DFT results

With DFT-r2SCAN, we obtain for Ti<sub>20</sub>Li<sub>9</sub>N<sub>30</sub> (#5) a D<sub>calc</sub> of 4.27 g cm⁻³, an energy relative to the most stable decomposition products of 58 meV/atom, an atomization energy per atom of 5.83 eV/atom and a density of states at the Fermi energy of 0.14 per eV per atom.
Calculations on Pt<sub>2</sub>PdBa (#194) with DFT-r2SCAN yield a D<sub>calc</sub> of 12.99 g cm⁻³, an energy relative to the most stable decomposition products of 5 meV/atom, an atomization energy per atom of 5.06 eV/atom and a density of states at the Fermi energy of 0.65 per eV per atom.
With r2SCAN+rVV10, we obtain for niobium oxytrifluoride (NbOF<sub>3</sub>) (#44) a D<sub>calc</sub> of 4.30 g cm⁻³, an energy relative to the most stable decomposition products of 71 meV/atom and an atomization energy per atom of 5.67 eV/atom.
With DFT-r2SCAN, we obtain for Cu<sub>3</sub>Ni<sub>9</sub>O (#162) a D<sub>calc</sub> of 8.86 g cm⁻³, an energy relative to the most stable decomposition products of 111 meV/atom, an atomization energy per atom of 4.41 eV/atom and a density of states at the Fermi energy of 0.68 per eV per atom.
With r2SCAN+U, we obtain for the barium calcium iron oxide BaCaFe2O5 (P4/mmm) a D<sub>calc</sub> of 5.34 g cm⁻³ and an energy relative to the most stable decomposition products of 6 meV/atom.
Calculations on SnLa<sub>2</sub>O<sub>2</sub>Cl (#129) with r2SCAN+rVV10 yield a D<sub>calc</sub> of 6.04 g cm⁻³, an energy relative to the most stable decomposition products of 0 meV/atom, an atomization energy per atom of 6.15 eV/atom and a density of states at the Fermi energy of 0.10 per eV per atom.
With r2SCAN+rVV10, we obtain for CdHgCuTe<sub>3</sub> (#12) a D<sub>calc</sub> of 7.02 g cm⁻³, an atomization energy per atom of 2.43 eV/atom and a density of states at the Fermi energy of 0.408 per eV per atom.
Calculations on MgCs<sub>4</sub>I<sub>6</sub> (#167) with DFT-r2SCAN yield a D<sub>calc</sub> of 3.96 g cm⁻³, an energy relative to the most stable decomposition products of 14 meV/atom and an atomization energy per atom of 2.73 eV/atom.
Calculations on spinel hafnium(IV) nitride with DFT-r2SCAN yield a D<sub>calc</sub> of 10.63 g cm⁻³, an energy relative to the most stable decomposition products of 17 meV/atom and an atomization energy per atom of 7.32 eV/atom. Measurements on Hf3N4 (cubic (c-Hf3N4), I-43d) find a density of 13.06 g/cm³.
With r2SCAN+rVV10, we obtain for Lu<sub>5</sub>Sb<sub>2</sub>Te<sub>2</sub> (#139) a D<sub>calc</sub> of 9.44 g cm⁻³, an energy relative to the most stable decomposition products of 32 meV/atom, an atomization energy per atom of 4.84 eV/atom and a density of states at the Fermi energy of 0.41 per eV per atom.
Calculations on MnInCrS4 (Imma) with DFT-r2SCAN yield a D<sub>calc</sub> of 4.10 g cm⁻³, an energy relative to the most stable decomposition products of 24 meV/atom and an atomization energy per atom of 3.97 eV/atom.
Calculations on Mg<sub>23</sub>SrO<sub>24</sub> (#69) with DFT-HSE06 yield a D<sub>calc</sub> of 3.70 g cm⁻³ and an energy relative to the most stable decomposition products of 55 meV/atom.
Calculations on Pt<sub>27</sub>Sc<sub>9</sub>B (#193) (ISPIN = 1) with DFT-r2SCAN yield a D<sub>calc</sub> of 16.31 g cm⁻³, an atomization energy per atom of 6.39 eV/atom and a density of states at the Fermi energy of 0.605 per eV per atom.
With DFT-r2SCAN, we obtain for Ag<sub>24</sub>Pd<sub>11</sub>Te (#8) a D<sub>calc</sub> of 10.75 g cm⁻³, an energy relative to the most stable decomposition products of 31 meV/atom, an atomization energy per atom of 3.30 eV/atom and a density of states at the Fermi energy of 0.29 per eV per atom.
With r2SCAN+rVV10, we obtain for Hf<sub>2</sub>Al<sub>2</sub>Sc<sub>5</sub>CsN<sub>10</sub> (#164) a D<sub>calc</sub> of 6.12 g cm⁻³, an energy relative to the most stable decomposition products of 81 meV/atom and an atomization energy per atom of 6.40 eV/atom.
With DFT-r2SCAN, we obtain for Na15Mg4Al7Sn4O30 (C2) a D<sub>calc</sub> of 4.21 g cm⁻³ and an energy relative to the most stable decomposition products of 37 meV/atom.
Calculations on Bi<sub>7</sub>YLa<sub>7</sub>IO<sub>32</sub> (#1) with DFT-r2SCAN yield a D<sub>calc</sub> of 7.46 g cm⁻³, an energy relative to the most stable decomposition products of 44 meV/atom and an atomization energy per atom of 5.02 eV/atom.
With DFT-PBEsol, we obtain for Pt<sub>4</sub>Co (#139) a D<sub>calc</sub> of 19.61 g cm⁻³ and a density of states at the Fermi energy of 1.23 per eV per atom.
Calculations on TiAlLaBaO<sub>6</sub> (#216) with DFT-r2SCAN yield a D<sub>calc</sub> of 6.29 g cm⁻³, an energy relative to the most stable decomposition products of 55 meV/atom and an atomization energy per atom of 6.58 eV/atom.
Calculations on Be<sub>3</sub>MgTe<sub>4</sub> (#115) with r2SCAN+rVV10 yield a D<sub>calc</sub> of 4.69 g cm⁻³, an energy relative to the most stable decomposition products of 44 meV/atom and an atomization energy per atom of 3.50 eV/atom.
Calculations on CoW (#194) with DFT-r2SCAN yield a D<sub>calc</sub> of 15.59 g cm⁻³, an energy relative to the most stable decomposition products of 137 meV/atom, an atomization energy per atom of 6.21 eV/atom and a density of states at the Fermi energy of 0.53 per eV per atom.
Calculations on SrCaNi (Pnma) with DFT-r2SCAN yield a D<sub>calc</sub> of 3.60 g cm⁻³, an atomization energy per atom of 2.75 eV/atom and a density of states at the Fermi energy of 0.403 per eV per atom.
Calculations on the copper cadmium titanium oxide Cu2CdTiO4 (I-42m) with DFT-r2SCAN yield a D<sub>calc</sub> of 6.23 g cm⁻³, an atomization energy per atom of 4.65 eV/atom and a density of states at the Fermi energy of 0.134 per eV per atom.
Calculations on Ag2Nb2WO8F2 (Pc) with DFT-r2SCAN yield a D<sub>calc</sub> of 6.63 g cm⁻³ and an atomization energy per atom of 5.65 eV/atom.